formula  symmetry  method  DOS within ~0.4 eV of E_F [states/eV per atom]
CoPtNi₂Si₄  P2₁/m  DFT (PBEsol)  0.288